Computed values

With DD-r²SCANH, we obtain for HfW2O8 (P-3m1) a computed widest gap near the Fermi level of 6.782 eV and a computed gap between filled and empty levels of 6.782 eV.
With DD-RSH-CAM, we obtain for LaAgMo2O8 (I-4) a computed widest gap near the Fermi level of 5.470 eV and a computed gap between filled and empty levels of 5.470 eV.
With WC, we obtain for Si_{Al} (site 4 of 6) in ScAl3N4 (P3m1) (1 out of 18) (remark: doubtful: the moment doesn't fit the electron count, so bands are partly filled on this k-mesh) a computed widest gap near the Fermi level of 2.654 eV and a computed gap between filled and empty levels of 0.000 eV.
Calculations on S_{P} (next to 2 Ga and 2 In) in InGaPAs (Pmm2) (1 out of 8) with r²SCAN+D3(BJ) yield a computed widest gap near the Fermi level of 0.717 eV and a computed gap between filled and empty levels of 0.000 eV.
Calculations on P_{S} in AgBiSBr2 (Cmcm) (1 out of 6) with HSE06+D3(BJ) yield a computed widest gap near the Fermi level of 0.907 eV and a computed gap between filled and empty levels of 0.000 eV.
As measured, CuGaTe2 (I-42d) has a band gap of 1.23 eV (chalcopyrite). With SCAN+rVV10, we obtain for chalcopyrite CuGaTe2 (I-42d) a computed widest gap near the Fermi level of 0.464 eV and a computed gap between filled and empty levels of 0.464 eV.
Calculations on Li2AgMnCl6 (P1) with HSE yield a computed widest gap near the Fermi level of 1.932 eV, a largest spin moment on one atom of 3.863 μB and a computed gap between filled and empty levels of 0.757 eV.
As measured, CdS0.8Te0.2 (alloy) has an optical gap of 2.0 eV (film, direct allowed transition, Tauc plot). Calculations on I_{Te} in Cd5S4Te (I-4m2) (1 out of 5) with optB86b-vdW yield a computed widest gap near the Fermi level of 0.583 eV and a computed gap between filled and empty levels of 0.000 eV.
Calculations on v_{Sb}× (site 6 of 6) in InAl5Sb6 (Pm) (periodic cell with 48 atoms) with DD-r²SCANH yield a computed widest gap near the Fermi level of 0.597 eV, a computed gap between filled and empty levels of 0.597 eV, a net spin moment of the cell of 1 μB and a largest spin moment on one atom of 0.089 μB.
Calculations on MnS2O6F2 (P-3) with HSE yield a computed widest gap near the Fermi level of 6.111 eV, a computed gap between filled and empty levels of 6.111 eV and a largest spin moment on one atom of 4.633 μB.
With HSE, we obtain for La_{i}× in Sr2LaNbN4 (Pmn2_1) (periodic cell with 32 atoms) a computed widest gap near the Fermi level of 1.671 eV, a computed gap between filled and empty levels of 0.202 eV, a net spin moment of the cell of 3 μB and a largest spin moment on one atom of 0.104 μB.
With M06-2X, we obtain for Sc2C3N6 (C2/m) a computed widest gap near the Fermi level of 5.269 eV and a computed gap between filled and empty levels of 5.269 eV.